Computed values

Calculations on neutral Pd_Bi in BiPd6Ta [P4/mmm] (32-atom supercell, referenced to the pure elements) with PET-MAD-S 1.6 (machine-learned potential) yield a defect formation energy of 0.0 eV. Calculations on neutral Se_i in ordered CdSe0.75Te0.25 [Amm2] (32-atom supercell, referenced to the pure elements) with r²SCAN yield a defect formation energy of 1.2 eV. With r²SCAN, we obtain for neutral Ge_S in Ge4SSeTe2 [R3m] (32-atom supercell, referenced to the pure elements) a defect formation energy of 1.6 eV. With LDA, we obtain for a neutral Mg vacancy in Mg2IrSi2 [P4/mbm] (40-atom cell, from the pure elements) a defect formation energy of 1.7 eV. With HSE06, we obtain for neutral Cd_Zn in ZnCd5Se2Te4 [P3m1] (48-atom supercell, referenced to the pure elements) a defect formation energy of 0.0 eV. Calculations on neutral V_La (next to 4 Ge, 4 La, 8 Ni and 6 P) in Ni4La2GeP3 [P4mm] (30-atom supercell, referenced to the pure elements) with vdW-DF-cx (remark: doubtful: it includes the strain energy of another functional's geometry) yield a defect formation energy of 4.9 eV. Calculations on neutral V_Sn (9-fold site) in Sn3PdSr [I4mm] (25-atom supercell, referenced to the pure elements) with PET-OMAD-S (machine-learned potential) yield a defect formation energy of 1.4 eV. With r²SCAN, we obtain for neutral C_i in Sn3Yb5 [I4/mcm] (32-atom supercell, Sn-rich conditions) (remark: doubtful) a defect formation energy of 0.7 eV. Calculations on a neutral Sr vacancy (4-fold site) in Sr5Cu3 [Fmmm] (32-atom cell, Cu-rich) with GGA-PBEsol (remark: doubtful: it relaxed to a cell whose proportions differ from the given one's by over 8%) yield a defect formation energy of 0.6 eV. With MACE-MPA-0 (machine-learned potential), we obtain for neutral V_N in RuBa3N3 [P63/m] (28-atom supercell, referenced to the pure elements) a defect formation energy of 1.5 eV. With GGA-PBEsol, we obtain for neutral V_O in hafnium germanate (HfGeO4) [I41/amd] (36-atom supercell, referenced to the pure elements) a defect formation energy of 3.7 eV. Calculations on a neutral N vacancy (site 1 of 2) in Zr3W3N4 [C2] (30-atom cell, from the pure elements) with HSE06 (remark: doubtful: it includes the strain energy of another functional's geometry) yield a defect formation energy of 2.2 eV. With r²SCAN+D3(BJ), we obtain for neutral V_Ti (site 1 of 2) in ZnTi3O [Cmcm] (30-atom supercell, referenced to the pure elements) a defect formation energy of 2.7 eV. Calculations on neutral V_Pt (site 4 of 4) in Cu2AgPt9 [P4/mmm] (48-atom supercell, referenced to the pure elements) with SevenNet-l3i5 (machine-learned potential) yield a defect formation energy of 0.9 eV. With SOGGA, we obtain for neutral V_Ti in Mn4MoTi [F-43m] (24-atom supercell, referenced to the pure elements) a defect formation energy of 4.1 eV. Calculations on a neutral S-on-Se antisite (site 1 of 6) in ZrPt3S2Se6 [P3m1] (36-atom cell, from the pure elements) with PET-MAD-S 1.6 (machine-learned potential) (remark: doubtful: it includes the strain energy of another functional's geometry) yield a defect formation energy of -0.1 eV. With r²SCAN, we obtain for neutral In_Cu (site 1 of 4) in SnIn3Cu8 [P3m1] (36-atom supercell, referenced to the pure elements) a defect formation energy of 0.9 eV. With TM, we obtain for neutral Ta_Ru (next to 2 Ta and 6 Ti) in Ru6TaTi5 [Immm] (24-atom supercell, referenced to the pure elements) (remark: doubtful: it includes the strain energy of another functional's geometry) a defect formation energy of 1.5 eV. With GGA-PBEsol, we obtain for a neutral Mo vacancy in Mo6IrCu [Pm-3] (32-atom cell, from the pure elements) a defect formation energy of 2.6 eV. With SevenNet-0 (machine-learned potential), we obtain for a neutral In vacancy (site 5 of 6) in In6GaTe4Se3 [Cm] (42-atom cell, from the pure elements) a defect formation energy of 0.3 eV. Calculations on neutral V_O (site 1 of 2) in FeSb2O6 [P42/mnm] (36-atom supercell, referenced to the pure elements) with r²SCAN+rVV10 (remark: doubtful: it includes the strain energy of another functional's geometry) yield a defect formation energy of 3.5 eV. Calculations on a neutral Ag interstitial in SrAg4Ge2 [P2/m] (28-atom cell, from the pure elements) with r²SCAN yield a defect formation energy of 1.6 eV. Calculations on a neutral P vacancy (site 3 of 3) in Ga5AlP3Sb3 [Pmm2] (24-atom cell, from the pure elements) with r²SCAN+D4 (remark: doubtful: it includes the strain energy of another functional's geometry) yield a defect formation energy of 3.6 eV. With r²SCAN, we obtain for a neutral Mg vacancy (site 3 of 3) in SrMg6Sn2 [P4/mmm] (36-atom cell, from the pure elements) a defect formation energy of 0.9 eV. Calculations on neutral V_Pd (site 5 of 5) in Pd14MnMg [P4/mmm] (32-atom supercell, referenced to the pure elements) with r²SCAN yield a defect formation energy of 1.4 eV. Calculations on neutral Ag_I (site 2 of 2) in GaAgBr2I2 [P1] (30-atom supercell, referenced to the pure elements) with PET-OMat-S+D3(BJ) (machine-learned potential) yield a defect formation energy of 2.1 eV. Calculations on neutral Bi_Sb in K4Ag2SbBi [Amm2] (32-atom supercell, referenced to the pure elements) with PET-OMat-S (machine-learned potential) yield a defect formation energy of 0.3 eV. Calculations on neutral V_As (site 1 of 2) in Ga8P3As3Sb2 [Amm2] (32-atom supercell, referenced to the pure elements) with r²SCAN+SOC (remark: doubtful: it includes the strain energy of another functional's geometry) yield a defect formation energy of 3.1 eV. Calculations on neutral V_Pd in InAuPdY [F-43m] (32-atom supercell, referenced to the pure elements) with r²SCAN yield a defect formation energy of 0.8 eV. Calculations on neutral v_Si in WV6Si [Pm-3] (32-atom supercell, referenced to the pure elements) with GGA-PBEsol yield a defect formation energy of 5.4 eV. Calculations on neutral Cd_Hg (site 2 of 4) in Hg4CdS2Se3 [Imm2] (30-atom supercell, referenced to the pure elements) with PET-OMat-S (machine-learned potential) yield a defect formation energy of -1.0 eV. Calculations on neutral V_Se (site 1 of 5) in Pd4HfTe5Se5 [P3m1] (45-atom supercell, referenced to the pure elements) with rev-vdW-DF2 yield a defect formation energy of 1.1 eV.